Within ωB97M-V//ωB97X-D3(BJ), the gas-phase proton-transfer reaction HfF$_{3}$I + HI → HfF$_{2}$I$_{2}$ + HF is found to have a transmission coefficient κ (Eckart tunneling, highest TS, 100 °C) of 1, a transmission coefficient κ (Eckart tunneling, highest TS, 200 °C) of 1, a transmission coefficient κ (Eckart tunneling, highest TS, 300 °C) of 1 and a transmission coefficient κ (Eckart tunneling, highest TS, 400 °C) of 1.
Within ωB97M-V//ωB97X-D3(BJ), the gas-phase abstraction Ir(acac)3 + OH → Ir(CH3C(O)CHC(CH2)O)(acac)2 + H2O (acac: acetylacetonate) is found to have a transmission coefficient κ (Eckart tunneling, highest TS, 100 °C) of 1, a transmission coefficient κ (Eckart tunneling, highest TS, 200 °C) of 1, a transmission coefficient κ (Eckart tunneling, highest TS, 300 °C) of 1 and a transmission coefficient κ (Eckart tunneling, highest TS, 400 °C) of 1.
the gas-phase proton-transfer reaction WOClI$_{3}$ + HI → WOI$_{4}$ + HCl was studied in ωB97M-V//ωB97X-D3(BJ), where its transmission coefficient κ (Eckart tunneling, highest TS, 100 °C) equals 1.1, its transmission coefficient κ (Eckart tunneling, highest TS, 200 °C) equals 1.1, its transmission coefficient κ (Eckart tunneling, highest TS, 300 °C) equals 1.1 and its transmission coefficient κ (Eckart tunneling, highest TS, 400 °C) equals 1.
Within ωB97M-V//ωB97X-D3(BJ), the gas-phase protolysis AlH2(C2H5) + H2 → AlH3 + C2H6 is found to have a transmission coefficient κ (Eckart tunneling, highest TS, 100 °C) of 4.9, a transmission coefficient κ (Eckart tunneling, highest TS, 200 °C) of 2.4, a transmission coefficient κ (Eckart tunneling, highest TS, 300 °C) of 1.8 and a transmission coefficient κ (Eckart tunneling, highest TS, 400 °C) of 1.5.
Within ωB97M-V//ωB97X-D3(BJ), the gas-phase reaction MoO2Br2 + Si(NH2)(OSiH3)3 → MoO(OSi(OSiH3)3)(NH2)Br2 (second reactant: a molecular model of an amino group on oxide; surface modeled: silicon oxynitride) (remark: another of the model's groups binds in the highest saddle, which may lie too low) is found to have a transmission coefficient κ (Eckart tunneling, highest TS, 100 °C) of 1, a transmission coefficient κ (Eckart tunneling, highest TS, 200 °C) of 1, a transmission coefficient κ (Eckart tunneling, highest TS, 300 °C) of 1 and a transmission coefficient κ (Eckart tunneling, highest TS, 400 °C) of 1.
the gas-phase abstraction Co(tmeda)Cl2 + O → Co(CH3N(CH2)CH2CH2N(CH3)CH3)Cl2 + OH (tmeda: tetramethylethylenediamine) was studied in ωB97M-V//ωB97X-D3(BJ), where its highest-TS Eckart tunneling factor at 100 °C (quartet path) equals 1, its highest-TS Eckart tunneling factor at 200 °C (quartet path) equals 1, its highest-TS Eckart tunneling factor at 300 °C (quartet path) equals 1 and its highest-TS Eckart tunneling factor at 400 °C (quartet path) equals 1.
Within ωB97M-V//ωB97X-D3(BJ), the gas-phase protolysis HfFI3 + HF → HfF2I2 + HI is found to have a transmission coefficient κ (Eckart tunneling, highest TS, 100 °C) of 1.1, a transmission coefficient κ (Eckart tunneling, highest TS, 200 °C) of 1.1, a transmission coefficient κ (Eckart tunneling, highest TS, 300 °C) of 1 and a transmission coefficient κ (Eckart tunneling, highest TS, 400 °C) of 1.
the gas-phase ligand-exchange reaction TaBr$_{5}$ + GeH$_{4}$ → TaHBr$_{4}$ + GeH$_{3}$Br was studied in ωB97M-V//ωB97X-D3(BJ), where its transmission coefficient κ (Eckart tunneling, highest TS, 100 °C) equals 1, its transmission coefficient κ (Eckart tunneling, highest TS, 200 °C) equals 1, its transmission coefficient κ (Eckart tunneling, highest TS, 300 °C) equals 1 and its transmission coefficient κ (Eckart tunneling, highest TS, 400 °C) equals 1.
Within ωB97M-V//ωB97X-D3(BJ), the gas-phase protolysis Rh(acac)(cod) + (CH3)2NNH2 → Rh(CH3N(CH3)NH)(cod) + Hacac (Hacac: acetylacetone (enol), acac: acetylacetonate, cod: 1,5-cyclooctadiene) is found to have a transmission coefficient κ (Eckart tunneling, highest TS, 100 °C) of 1, a transmission coefficient κ (Eckart tunneling, highest TS, 200 °C) of 1, a transmission coefficient κ (Eckart tunneling, highest TS, 300 °C) of 1 and a transmission coefficient κ (Eckart tunneling, highest TS, 400 °C) of 1.
Within ωB97M-V//ωB97X-D3(BJ), the gas-phase proton-transfer reaction Ta(NH$_{2}$)$_{2}$Cl$_{3}$ + NH$_{3}$ → Ta(NH$_{2}$)$_{3}$Cl$_{2}$ + HCl is found to have a transmission coefficient κ (Eckart tunneling, highest TS, 100 °C) of 1, a transmission coefficient κ (Eckart tunneling, highest TS, 200 °C) of 1, a transmission coefficient κ (Eckart tunneling, highest TS, 300 °C) of 1 and a transmission coefficient κ (Eckart tunneling, highest TS, 400 °C) of 1.
Within ωB97M-V//ωB97X-D3(BJ), the gas-phase oxidative addition Ir(hfac)(CO)$_{2}$ + SiH$_{2}$Cl$_{2}$ -> Ir(SiH$_{2}$Cl)(hfac)Cl(CO)$_{2}$ (hfac = hexafluoroacetylacetonate) (hfac: hexafluoroacetylacetonate) is found to have a transmission coefficient κ (Eckart tunneling, highest TS, 100 °C) of 1, a transmission coefficient κ (Eckart tunneling, highest TS, 200 °C) of 1, a transmission coefficient κ (Eckart tunneling, highest TS, 300 °C) of 1 and a transmission coefficient κ (Eckart tunneling, highest TS, 400 °C) of 1.
the gas-phase protolysis Mo((CH3)3CN)2Cl2 + HCOOH → Mo((CH3)3CN)2(HCOO)Cl + HCl was studied in ωB97M-V//ωB97X-D3(BJ), where its transmission coefficient κ (Eckart tunneling, highest TS, 100 °C) equals 1, its transmission coefficient κ (Eckart tunneling, highest TS, 200 °C) equals 1, its transmission coefficient κ (Eckart tunneling, highest TS, 300 °C) equals 1 and its transmission coefficient κ (Eckart tunneling, highest TS, 400 °C) equals 1.
Within ωB97M-V//ωB97X-D3(BJ), the gas-phase reaction Mo(MeCp)(CO)(NO) + SiH3NHSiH3 → MoH(N(SiH3)2)(MeCp)(CO)(NO) (second reactant: a molecular model of an imide bridge; surface modeled: silicon nitride) is found to have a transmission coefficient κ (Eckart tunneling, highest TS, 100 °C) of 1, a transmission coefficient κ (Eckart tunneling, highest TS, 200 °C) of 1, a transmission coefficient κ (Eckart tunneling, highest TS, 300 °C) of 1 and a transmission coefficient κ (Eckart tunneling, highest TS, 400 °C) of 1.
the gas-phase oxidative addition Ru(cymene) + H2S → RuH(cymene)(SH) (cymene: p-cymene) was studied in ωB97M-V//ωB97X-D3(BJ) (ωB97X-V for some structures), where its Eckart tunneling coefficient at the highest-lying TS of the triplet channel at 100 °C equals 1, its Eckart tunneling coefficient at the highest-lying TS of the triplet channel at 200 °C equals 1, its Eckart tunneling coefficient at the highest-lying TS of the triplet channel at 300 °C equals 1 and its Eckart tunneling coefficient at the highest-lying TS of the triplet channel at 400 °C equals 1.
Within ωB97M-V//ωB97X-D3(BJ), the gas-phase silylation Ir(Me-amd)(CO)2 + Si2H6 → Ir(SiH3)(CO)2 + SiH3N(C(CH3)(NCH3))(CH3) (Me-amd: N,N'-dimethylacetamidinate) is found to have a transmission coefficient κ (Eckart tunneling, highest TS, 100 °C) of 1, a transmission coefficient κ (Eckart tunneling, highest TS, 200 °C) of 1, a transmission coefficient κ (Eckart tunneling, highest TS, 300 °C) of 1 and a transmission coefficient κ (Eckart tunneling, highest TS, 400 °C) of 1.
Within ωB97M-V//ωB97X-D3(BJ), the gas-phase insertion Ru(CH3)Cp(CO)2 + SiF2 → Ru(SiF2CH3)Cp(CO)2 is found to have a transmission coefficient κ (Eckart tunneling, highest TS, 100 °C) of 1, a transmission coefficient κ (Eckart tunneling, highest TS, 200 °C) of 1, a transmission coefficient κ (Eckart tunneling, highest TS, 300 °C) of 1 and a transmission coefficient κ (Eckart tunneling, highest TS, 400 °C) of 1.
Within ωB97M-V//ωB97X-D3(BJ), the gas-phase ligand-exchange reaction HfI$_{4}$ + GeH$_{4}$ → HfHI$_{3}$ + GeH$_{3}$I is found to have a transmission coefficient κ (Eckart tunneling, highest TS, 100 °C) of 1, a transmission coefficient κ (Eckart tunneling, highest TS, 200 °C) of 1, a transmission coefficient κ (Eckart tunneling, highest TS, 300 °C) of 1 and a transmission coefficient κ (Eckart tunneling, highest TS, 400 °C) of 1.
the gas-phase silylation Rh(acac)(cod) + SiH2Cl2 → Rh(SiHCl2)(cod) + Hacac (Hacac: acetylacetone (enol), acac: acetylacetonate, cod: 1,5-cyclooctadiene) was studied in ωB97M-V//ωB97X-D3(BJ), where its transmission coefficient κ (Eckart tunneling, highest TS, 100 °C) equals 1, its transmission coefficient κ (Eckart tunneling, highest TS, 200 °C) equals 1, its transmission coefficient κ (Eckart tunneling, highest TS, 300 °C) equals 1 and its transmission coefficient κ (Eckart tunneling, highest TS, 400 °C) equals 1.
Within ωB97M-V//ωB97X-D3(BJ), the gas-phase proton-transfer reaction MoF$_{6}$ + CH$_{3}$CH$_{2}$OH → Mo(CH$_{3}$CH$_{2}$O)F$_{5}$ + HF is found to have a transmission coefficient κ (Eckart tunneling, highest TS, 100 °C) of 1.1, a transmission coefficient κ (Eckart tunneling, highest TS, 200 °C) of 1.1, a transmission coefficient κ (Eckart tunneling, highest TS, 300 °C) of 1.1 and a transmission coefficient κ (Eckart tunneling, highest TS, 400 °C) of 1.
Within ωB97M-V//ωB97X-D3(BJ), the gas-phase proton-transfer reaction Rh(CH$_{2}$CHCH$_{2}$)$_{3}$ + CH$_{3}$CH$_{2}$OH → Rh(CH$_{2}$CHCH$_{2}$)$_{2}$(CH$_{3}$CH$_{2}$O) + CH$_{3}$CHCH$_{2}$ is found to have a transmission coefficient κ (Eckart tunneling, highest TS, 100 °C) of 1, a transmission coefficient κ (Eckart tunneling, highest TS, 200 °C) of 1, a transmission coefficient κ (Eckart tunneling, highest TS, 300 °C) of 1 and a transmission coefficient κ (Eckart tunneling, highest TS, 400 °C) of 1.
Within ωB97M-V//ωB97X-D3(BJ), the gas-phase reaction Si(CH$_{3}$)$_{4}$ + SiH$_{3}$N(CH$_{3}$)$_{2}$ → Si(CH$_{3}$)$_{3}$(N(CH$_{3}$)$_{2}$) + SiH$_{3}$CH$_{3}$ is found to have a transmission coefficient κ (Eckart tunneling, highest TS, 100 °C) of 1, a transmission coefficient κ (Eckart tunneling, highest TS, 200 °C) of 1, a transmission coefficient κ (Eckart tunneling, highest TS, 300 °C) of 1 and a transmission coefficient κ (Eckart tunneling, highest TS, 400 °C) of 1.
Within ωB97M-V//ωB97X-D3(BJ), the gas-phase ligand-exchange reaction RhH(CO)$_{4}$ + Ga(CH$_{3}$)$_{3}$ → Rh(CH$_{3}$)(CO)$_{4}$ + GaH(CH$_{3}$)$_{2}$ is found to have a transmission coefficient κ (Eckart tunneling, highest TS, 100 °C) of 1, a transmission coefficient κ (Eckart tunneling, highest TS, 200 °C) of 1, a transmission coefficient κ (Eckart tunneling, highest TS, 300 °C) of 1 and a transmission coefficient κ (Eckart tunneling, highest TS, 400 °C) of 1.
the gas-phase proton-transfer reaction SiCl$_{3}$F + HCl → SiCl$_{4}$ + HF was studied in ωB97M-V//ωB97X-D3(BJ), where its transmission coefficient κ (Eckart tunneling, highest TS, 100 °C) equals 1.5, its transmission coefficient κ (Eckart tunneling, highest TS, 200 °C) equals 1.3, its transmission coefficient κ (Eckart tunneling, highest TS, 300 °C) equals 1.2 and its transmission coefficient κ (Eckart tunneling, highest TS, 400 °C) equals 1.1.
Within ωB97M-V//ωB97X-D3(BJ), the gas-phase proton-transfer reaction SiHCl$_{2}$OCH$_{3}$ + CH$_{3}$OH → SiHCl(OCH$_{3}$)$_{2}$ + HCl is found to have a transmission coefficient κ (Eckart tunneling, highest TS, 100 °C) of 1, a transmission coefficient κ (Eckart tunneling, highest TS, 200 °C) of 1, a transmission coefficient κ (Eckart tunneling, highest TS, 300 °C) of 1 and a transmission coefficient κ (Eckart tunneling, highest TS, 400 °C) of 1.
Within ωB97M-V//ωB97X-D3(BJ), the vapor-phase conversion of ZrCl$_{4}$ to Zr(CH$_{3}$CH(CH$_{3}$)O)Cl$_{3}$ by protonolysis with CH$_{3}$CH(CH$_{3}$)OH (byproduct HCl) is found to have a transmission coefficient κ (Eckart tunneling, highest TS, 100 °C) of 1, a transmission coefficient κ (Eckart tunneling, highest TS, 200 °C) of 1, a transmission coefficient κ (Eckart tunneling, highest TS, 300 °C) of 1 and a transmission coefficient κ (Eckart tunneling, highest TS, 400 °C) of 1.
Within ωB97M-V//ωB97X-D3(BJ), the gas-phase abstraction MoH2(EtCp)2 + CH3 → MoH2(cyclo[C(CH2CH2)CHCHCHCH])(EtCp) + CH4 is found to have a transmission coefficient κ (Eckart tunneling, highest TS, 100 °C) of 16, a transmission coefficient κ (Eckart tunneling, highest TS, 200 °C) of 4.8, a transmission coefficient κ (Eckart tunneling, highest TS, 300 °C) of 2.8 and a transmission coefficient κ (Eckart tunneling, highest TS, 400 °C) of 2.1.
Within ωB97M-V//ωB97X-D3(BJ), the gas-phase proton-transfer reaction BCl(NH$_{2}$)$_{2}$ + NH$_{3}$ → B(NH$_{2}$)$_{3}$ + HCl is found to have a transmission coefficient κ (Eckart tunneling, highest TS, 100 °C) of 1, a transmission coefficient κ (Eckart tunneling, highest TS, 200 °C) of 1, a transmission coefficient κ (Eckart tunneling, highest TS, 300 °C) of 1 and a transmission coefficient κ (Eckart tunneling, highest TS, 400 °C) of 1.
the gas-phase abstraction Rh(Me-amd)(CO)2 + CH3 → Rh(CH3NC(CH3)NCH2)(CO)2 + CH4 (Me-amd: N,N'-dimethylacetamidinate) was studied in ωB97M-V//ωB97X-D3(BJ), where its transmission coefficient κ (Eckart tunneling, highest TS, 100 °C) equals 5.1, its transmission coefficient κ (Eckart tunneling, highest TS, 200 °C) equals 2.7, its transmission coefficient κ (Eckart tunneling, highest TS, 300 °C) equals 1.9 and its transmission coefficient κ (Eckart tunneling, highest TS, 400 °C) equals 1.6.
Within ωB97M-V//ωB97X-D3(BJ), the gas-phase reaction Hf(MeCp)2(CH3)2 + cyclo[NHSiH2NHSiH2] → Hf(NHSiH2NHSiH2CH3)(MeCp)2(CH3) (second reactant: a molecular model of a silazane ring of two Si; surface modeled: silicon nitride) is found to have a transmission coefficient κ (Eckart tunneling, highest TS, 100 °C) of 1, a transmission coefficient κ (Eckart tunneling, highest TS, 200 °C) of 1, a transmission coefficient κ (Eckart tunneling, highest TS, 300 °C) of 1 and a transmission coefficient κ (Eckart tunneling, highest TS, 400 °C) of 1.
Within ωB97M-V//ωB97X-D3(BJ), the gas-phase silylation reaction RuCl4 + SiHCl3 → Ru(SiCl3)Cl3 + HCl is found to have a transmission coefficient κ (Eckart tunneling, highest TS, 100 °C) of 1.1, a transmission coefficient κ (Eckart tunneling, highest TS, 200 °C) of 1.1, a transmission coefficient κ (Eckart tunneling, highest TS, 300 °C) of 1 and a transmission coefficient κ (Eckart tunneling, highest TS, 400 °C) of 1.
Within ωB97M-V//ωB97X-D3(BJ), the gas-phase silylation MoO2(acac)2 + SiHCl3 → MoO2(SiCl3)(acac) + Hacac (Hacac: acetylacetone (enol), acac: acetylacetonate) is found to have a transmission coefficient κ (Eckart tunneling, highest TS, 100 °C) of 6.1, a transmission coefficient κ (Eckart tunneling, highest TS, 200 °C) of 2.7, a transmission coefficient κ (Eckart tunneling, highest TS, 300 °C) of 1.9 and a transmission coefficient κ (Eckart tunneling, highest TS, 400 °C) of 1.6.
the gas-phase ligand-exchange reaction Al(CH$_{3}$)$_{2}$Cl + GeH$_{4}$ → AlH(CH$_{3}$)Cl + GeH$_{3}$CH$_{3}$ was studied in ωB97M-V//ωB97X-D3(BJ), where its transmission coefficient κ (Eckart tunneling, highest TS, 100 °C) equals 1.1, its transmission coefficient κ (Eckart tunneling, highest TS, 200 °C) equals 1.1, its transmission coefficient κ (Eckart tunneling, highest TS, 300 °C) equals 1 and its transmission coefficient κ (Eckart tunneling, highest TS, 400 °C) equals 1.